First-principles data

Q: What does r2SCAN+rVV10 give for AlInMgO4 (C2/m)?
A: The ΔEf is -2.7 eV/atom.

Task: estimate the r2SCAN+rVV10 result for the (010) surface of Li2SnTeO6 (Pnn2).
Answer: E_vac − E_VBM (semilocal DFT) 8.23 eV and semilocal EA 5.11 eV

Q: What does LDA give for La2Pt2O7 (Fd-3m)?
A: The volume per atom is 13 Å3/atom.

Q: What does the study of adsorption in HSE06 (starting from r2SCAN's structures) give for a (100) slab of Pt2I3Cl (P21)?
A: The energy of adsorption of CO from the Heyd–Scuseria–Ernzerhof (HSE06) functional is -0.01 eV.

Q: What does r2SCAN+rVV10 give for Ba2Pd2BBr2 (I4/mmm)?
A: The volumetric mass density is 6.12 g/cm3, the energy relative to competing phases is 166 meV atom⁻¹, the cohesive energy of the solid is 4.50 eV/atom and the total DOS at the Fermi energy is 0.27 per eV per atom.

Task: estimate the r2SCAN result for LaY2Pd (Pnma).
Answer: volumetric mass density 5.87 g/cm3, energy relative to competing phases 12 meV atom⁻¹, cohesive energy of the solid 4.53 eV/atom and total DOS at the Fermi energy 0.72 per eV per atom

Q: What does r2SCAN give for Ca3Sb2 (Pnma)?
A: The ΔEf is -1.2 eV/atom.
As measured, Ca3Sb2 (hexagonal, P-3m1) has a formation enthalpy of -728 kJ/mol (298 K).

Q: What does VASP (PBEsol with hybrid band edges) give for 4H-SiC with aluminum doping of 10^20.2 cm⁻³ for a growth temperature of 1600 °C and an anion share of 1?
A: The log10 of the hole concentration in cm⁻³ is 17.48, the log₁₀ of the concentration of compensating charges in cm⁻³ is 18.45 and the dopant chemical potential relative to saturation is 0.443 eV.

Q: What does RPBE give for a (110) slab of ZnCuNi (Imm2) (remark: relaxed again to a volume 8% larger than its try's)?
A: The RPBE ΔE_ads(*H) is -0.19 eV.

Q: What does PBE give for the (01-15) surface of NbRh4 (R-3m)?
A: The work function φ is 4.8 eV.

Task: estimate the HSE06+D3 result for AlGaS3 (C2/m).
Answer: calculated direct band gap 2.84 eV, volumetric mass density 3.51 g/cm3 and energy relative to competing phases 17 meV atom⁻¹

Q: What does r2SCAN give for the (010) surface of LuPt (Cmcm)?
A: The CH4 adsorption energy ΔE_ads in the molecular state from r2SCAN is -0.13 eV.

Task: estimate the VASP (PBEsol with hybrid band edges) result for SnS, doped with 10^18.1 cm⁻³ In, grown at 700 °C with anion share 1 and 10^−4 bar of hydrogen, annealed at 350 °C (remark: hydrogen from H2 or its compound with the anion, whichever gives it the lower chemical potential).
Answer: log10 of the hole concentration in cm⁻³ 19.87 and log₁₀ of the concentration of compensating charges in cm⁻³ 17.92

Q: What does r2SCAN give for CaNdNi2 (P3m1) (remark: 4f moments left out)?
A: The total magnetic moment per atom is 0.0 μB/atom.

Q: What does r2SCAN+rVV10 give for TlCdBr3 (Pnma)?
A: The volumetric mass density is 6.28 g/cm3, the energy relative to competing phases is -16 meV atom⁻¹ and the cohesive energy of the solid is 2.66 eV/atom.

Task: estimate the r2SCAN+rVV10 result for VP (Fm-3m).
Answer: ΔEf -0.6 eV/atom
As measured, VP (P63/mmc) has a formation enthalpy of -255.2 kJ/mol (298 K, relative to red phosphorus).